gaseous ZrC14H28O5 in the saturated vapor over solid Zr2(acac)2(OiPr)6, crystal of discrete molecules packed in P-1, 1 f.u. in the primitive cell | PBE0-D4//rev-vdW-DF2 (remark: the same calculation in rev-vdW-DF2 missed its lab check on differences between like compounds; melting and decomposition are ignored; this method overstates metal-organics' vapor pressures, on average over tenfold; the volume may be wrong, to judge by measurements) | mole fraction at the temperature giving a vapor pressure of 1 Torr: 0.00033
gaseous Zn2(C10H24N3O)2(Et)2 in the saturated vapor over solid Zn2(C10H24N3O)2(Et)2 (C10H24N3O has SMILES CN(C)CC([O-])(CN(C)C)CN(C)C), crystal of discrete molecules packed in P-1, 1 f.u. in the primitive cell | r2SCAN+rVV10//rev-vdW-DF2 (remark: the same calculation in rev-vdW-DF2 missed its lab check on differences between like compounds; melting and decomposition are ignored) | mole fraction at the temperature giving a vapor pressure of 1 Torr: 0.0087
gaseous Nb2Cl10 in the saturated vapor over solid Nb2Cl10, molecular crystal, space group P21/c, Z = 2 in the primitive cell | PBE0-D4//rev-vdW-DF2 (remark: the same calculation in rev-vdW-DF2 missed its lab check on differences between like compounds; melting and decomposition are ignored) | mole fraction at the temperature giving a vapor pressure of 1 Torr: 2.3e-05
gaseous Ta2Cl10 in the saturated vapor over solid Ta2Cl10, molecular crystal, space group C2/m, Z = 3 in the primitive cell | r2SCAN-D4//rev-vdW-DF2 (remark: the same calculation in rev-vdW-DF2 missed its lab check on differences between like compounds; melting and decomposition are ignored) | mole fraction at the temperature giving a vapor pressure of 1 Torr: 0.00096
gaseous Ir4F20 in the saturated vapor over solid Ir4F20, molecular crystal, space group P21/c, Z = 2 in the primitive cell, hypothetical structure based on the Rh analogue | rev-vdW-DF2 (remark: this method missed its lab check on differences between like compounds; melting and decomposition are ignored; the crystal's vibrations may need more k-points; this functional's sublimation energies depend on the pseudopotentials) | mole fraction at the temperature giving a vapor pressure of 1 Torr: 1
gaseous GaC3H7S2 in the saturated vapor over solid Ga2(C2H4S2)2(Me)2 (C2H4S2 has SMILES [S-]CC[S-]), molecular crystal, space group P-1, 1 formula unit per primitive cell | rev-vdW-DF2 (remark: this method missed its lab check on differences between like compounds; melting and decomposition are ignored; this method overstates metal-organics' vapor pressures, on average over tenfold; a free molecule has an imaginary mode; this functional's sublimation energies depend on the pseudopotentials) | mole fraction at the temperature giving a vapor pressure of 1 Torr: 0.37
gaseous Cu2(C9H19N2O)2 in the saturated vapor over solid Cu2(C9H19N2O)2 (C9H19N2O has SMILES CCOC(=NC(C)C)[N-]C(C)C), molecular crystal, space group P21/c, Z = 2 in the primitive cell | r2SCAN+rVV10//rev-vdW-DF2 (remark: the same calculation in rev-vdW-DF2 missed its lab check on differences between like compounds; melting and decomposition are ignored; a very soft mode may overstate the entropy and pressure) | mole fraction at the temperature giving a vapor pressure of 1 Torr: 1
gaseous Cd2I4 in the saturated vapor over solid CdI2, layered structure, space group P-3m1, 1 formula unit per primitive cell | r2SCAN-D4//rev-vdW-DF2 (remark: the same calculation in rev-vdW-DF2 missed its lab check on differences between like compounds; melting and decomposition are ignored) | mole fraction at the temperature giving a vapor pressure of 1 Torr: 0.031
gaseous Al2(NHtBu)2Cl4 in the saturated vapor over solid Al2(NHtBu)2Cl4, molecular crystal, space group P21/c, Z = 2 in the primitive cell, hypothetical structure based on the Ga analogue | r2SCAN-D4//rev-vdW-DF2 (remark: the same calculation in rev-vdW-DF2 missed its lab check on differences between like compounds; melting and decomposition are ignored; this method overstates metal-organics' vapor pressures, on average over tenfold; a very soft mode may overstate the entropy and pressure) | mole fraction at the temperature giving a vapor pressure of 1 Torr: 1
gaseous Cu2C4H6O4 in the saturated vapor over solid Cu(OAc), chain structure, space group P21/m, 4 formula units per primitive cell | PBE0-D4//rev-vdW-DF2 (remark: the same calculation in rev-vdW-DF2 missed its lab check on differences between like compounds; melting and decomposition are ignored; this method overstates metal-organics' vapor pressures, on average over tenfold; a free molecule has an imaginary mode) | mole fraction at the temperature giving a vapor pressure of 1 Torr: 1
gaseous Al2(C2H7N2)2(Me)4 in the saturated vapor over solid Al2(C2H7N2)2(Me)4 (C2H7N2 has SMILES CN(C)[NH-]), hypothetical molecular solid isotypic with the gallium analogue, P-1, Z(primitive) = 1 | rev-vdW-DF2 (remark: this method missed its lab check on differences between like compounds; melting and decomposition are ignored; this method overstates metal-organics' vapor pressures, on average over tenfold; a very soft mode may overstate the entropy and pressure; this functional's sublimation energies depend on the pseudopotentials) | mole fraction at the temperature giving a vapor pressure of 1 Torr: 1
gaseous RhC22H38N4 in the saturated vapor over solid Rh2(C11H19N2)4 (C11H19N2 has SMILES CC(C)(C)c1cc(C(C)(C)C)[n-]n1), molecular crystal, space group C2/c, Z = 2 in the primitive cell | r2SCAN-D4//rev-vdW-DF2 (remark: the same calculation in rev-vdW-DF2 missed its lab check on differences between like compounds; melting and decomposition are ignored; this method overstates metal-organics' vapor pressures, on average over tenfold) | mole fraction at the temperature giving a vapor pressure of 1 Torr: 1.2e-13